Computed values

We ran r2SCAN on MgMoRu2 [P4/mmm] and found that its permittivity at 633 nm (ε1) is 10 and its permittivity at 633 nm (ε2) is 35.
When ZrNb4S8 [P6_3/mmc] is calculated with r2SCAN, the permittivity at 633 nm (ε1) is 11 and the permittivity at 633 nm (ε2) is 8.8.
When Ba3SrPt8 [R3m] is calculated with r2SCAN, the permittivity at 633 nm (ε1) is 2.8 and the permittivity at 633 nm (ε2) is 30.
When MgAg2Zn2 [C2/m] is calculated with r2SCAN, the permittivity at 633 nm (ε1) is -16 and the permittivity at 633 nm (ε2) is 20.
We ran r2SCAN on GaZr6N4 [Cmcm] and found that its permittivity at 633 nm (ε1) is -4.5 and its permittivity at 633 nm (ε2) is 17.
When ZrNiAu [I4mm] is calculated with r2SCAN, the permittivity at 633 nm (ε1) is 18 and the permittivity at 633 nm (ε2) is 19.
When FeNiRh6 [P4/mmm] is calculated with r2SCAN, the permittivity at 633 nm (ε1) is -25 and the permittivity at 633 nm (ε2) is 36.
When Ca2Au [C2/m] is calculated with r2SCAN, the permittivity at 633 nm (ε1) is -9.3 and the permittivity at 633 nm (ε2) is 6.7.
We ran r2SCAN on Mg3Pd2In [P4/mmm] and found that its permittivity at 633 nm (ε1) is -22 and its permittivity at 633 nm (ε2) is 16.
We ran r2SCAN on D0c Pt3Al and found that its permittivity at 633 nm (ε1) is 11 and its permittivity at 633 nm (ε2) is 29.
When ScHfNb [P4/nmm] is calculated with r2SCAN, the permittivity at 633 nm (ε1) is -4.4 and the permittivity at 633 nm (ε2) is 15.
We ran r2SCAN on Y3ScAl4 [P4/mmm] and found that its permittivity at 633 nm (ε1) is -0.89 and its permittivity at 633 nm (ε2) is 32.
When FeNi3 [P-6m2] is calculated with r2SCAN, the permittivity at 633 nm (ε1) is -13 and the permittivity at 633 nm (ε2) is 24.
When Fe2Rh3Pd [P4/mmm] is calculated with r2SCAN, the permittivity at 633 nm (ε1) is -5.2 and the permittivity at 633 nm (ε2) is 30.
When ZrAu [P4/mmm] is calculated with r2SCAN, the permittivity at 633 nm (ε1) is -6.1 and the permittivity at 633 nm (ε2) is 9.5.
When ZrNbPd14 [P4/mmm] is calculated with r2SCAN, the permittivity at 633 nm (ε1) is -3.7 and the permittivity at 633 nm (ε2) is 31.